1. FeCo2PdNi4 (Pmmm): MACE-MPA-0 (machine-learned potential) V/N 11.7 Å³ per atom
2. CaGe4O9 (C2, No. 5): GGA-PBEsol V/N 12.1 Å³ per atom
3. SrGaNbO5 (C2/c): HSE06 V/N 13.7 Å³ per atom
4. InGa2Al2P3Sb2 (C2, No. 5): r²SCAN V/N 24.7 Å³ per atom
5. intermetallic PdAu2Sn4 (C2/m, No. 12): GGA-PBEsol V/N 22.6 Å³ per atom
6. In3CuAl3Ge2 (indium copper aluminum germanide) (P-62m, No. 189): PET-OMat-S (machine-learned potential) V/N 19.9 Å³ per atom
7. TlAsTe2 (R3m): GGA-PBEsol V/N 29.6 Å³ per atom
8. Y6AsS5 (C2/m, No. 12): GGA-PBEsol V/N 20.9 Å³ per atom
9. Zr2W2C3 (zirconium tungsten carbide) (R-3m, No. 166): GGA-PBEsol V/N 12.4 Å³ per atom
10. Hf2Fe2IrRhIn2 (P-4m2, No. 115): N12 V/N 15.6 Å³ per atom
11. BSi2P (I-42d, No. 122): r2SCAN+D4 V/N 15.1 Å³ per atom
12. MgIrGe (magnesium iridium germanide) (P4/nmm, No. 129): GGA-PBEsol V/N 17.0 Å³ per atom
13. Sr2AgPdNi8 (P-6m2): MACE-MPA-0 (machine-learned potential) V/N 15.9 Å³ per atom
14. FeSc2SiGe (Imm2, No. 44): r²SCAN V/N 16.4 Å³ per atom
15. Cs3KRb2S6 (cesium potassium rubidium sulfide) (Imm2, No. 44): GGA-PBEsol V/N 38.2 Å³ per atom
16. Ag4In2SbAsSe8 (Cm, No. 8): GGA-PBEsol V/N 27.0 Å³ per atom
17. Ta3V2Re6Si (tantalum vanadium rhenium silicide) (Cmmm, No. 65): GGA-PBEsol V/N 14.8 Å³ per atom
18. La8As5S3 (R-3m, No. 166): WC V/N 27.3 Å³ per atom
19. MgCdZnS3 (Imm2): LDA V/N 21.7 Å³ per atom
20. AgCo4MnTe7Se (R3m): MACE-MPA-0 (machine-learned potential) V/N 22.7 Å³ per atom
21. HfTa4Ti3Si4 (hafnium tantalum titanium silicide) (Amm2, No. 38): GGA-PBEsol V/N 15.8 Å³ per atom
22. TaMo2S3Se3 (Cm, No. 8): rVV10 V/N 20.3 Å³ per atom
23. intermetallic Pt4Cu3 (I4/mmm, No. 139): SevenNet-l3i5 (machine-learned potential) V/N 14.0 Å³ per atom
24. CsRbAu2S4 (cesium rubidium gold sulfide) (P4/m, No. 83): GGA-PBEsol V/N 27.4 Å³ per atom
25. Hf5TiCo4Li6 (Amm2): r²SCAN V/N 16.3 Å³ per atom
26. intermetallic Ti2Rh3 (I4/mmm, No. 139): r²SCAN V/N 14.7 Å³ per atom
27. intermetallic CoAg2Cu (R3m, No. 160): r²SCAN V/N 14.5 Å³ per atom
28. InGa2N2As (Imm2, No. 44): vdW-DF3-opt2 V/N 16.2 Å³ per atom
29. Sc3GeS2 (P-3m1): r²SCAN V/N 18.9 Å³ per atom
30. BaCaCoWO6 (F-43m, No. 216): r²SCAN V/N 12.6 Å³ per atom
31. intermetallic PtCu3 (I4/mmm, No. 139): r2SCAN+SOC V/N 12.5 Å³ per atom
32. InGaSeTe (P63mc): HSE06+D3 V/N 30.7 Å³ per atom